Simulation summary

Task: estimate the DFT (PBEsol) result for Rh2As [Fm-3m].
Answer: PBEsol orientation-averaged coefficient of linear thermal expansion α at 300 K in the full quasiharmonic approximation 8.2 ppm/°C and degree of compensation of positive thermal expansion by NTE modes at T = 300 K, calculated with PBEsol 0.0 %

Task: estimate the r2SCAN+D4 result for ordered Hf0.5Ti0.5SeS2 [Pm].
Answer: volume 20.7 Å^3/atom

Q: What does DFT (r2SCAN) give for NaTl2 [P6/mmm]?
A: The magnetic moment per atom is 0.00 μ_B/atom.

Task: estimate the DFT (r2SCAN) result for Nb6Cu4Ga3 [C2/m].
Answer: E_form -0.25 eV/atom

Task: estimate the r2SCAN+rVV10, from the Fermi surface result for HfSiTe [P4/nmm].
Answer: mean plasma energy ħω_p 3.68 eV

Q: What does DFT (r2SCAN) give for Gd2Mo2C2N [C2/m]?
A: The magnetic moment per atom is 0.00 μ_B/atom.

Q: What does DFT (r2SCAN) give for DyWN2 [C2/m]?
A: The volume is 15.1 Å^3/atom.

Q: What does DFT (r2SCAN) give for Ti3Pd5 [P4/mmm]?
A: The volume is 15.3 Å^3/atom.

Q: What does DFT (PBEsol) give for Sc2AlO3(BO3) [C2/m]?
A: The volume is 10.8 Å^3/atom.

Task: estimate the hybrid DFT (HSE06) result for K3VO4 [Pmn2_1].
Answer: calculated smallest direct band-gap energy Eg,dir 5.40 eV

Task: estimate the r2SCAN+rVV10 result for Ra3Ba3Sb2N2 [P-6m2].
Answer: E_form -1.03 eV/atom

Q: What does a calculation of effective masses (r2SCAN on HSE06's structure, without spin-orbit coupling) give for Pb2ScSbO6 [R3]?
A: The averaged hole mass from the r2SCAN meta-GGA is 0.88 m_e, the DOS effective mass of electrons mde is 3.87 m_e, the effective electron mass mn* in the direction of lowest mass is 0.93 m_e, the electron effective mass in the heaviest direction is 1.00 m_e, the vertical energy gap from the conduction band edge to the next band up is 0.77 eV and the density of states effective mass of holes mdh is 0.84 m_e.